Calculated properties

compound; functional; remark; activation barrier relative to the adsorbed reactant [eV]
elementary step AlH₃F* → AlH₃* + F* at the Al/Ru-terminated (110) surface of RuAl; rev-vdW-DF2; "this method missed its lab check; the top lies below the separated reactants or products"; 0.46
reaction CNH2* → NH2* + C* on Al/Cu-terminated η2-CuAl(001) (axes b < c < a); optB88-vdW//rev-vdW-DF2; the same calculation in rev-vdW-DF2 missed its lab check; 0.72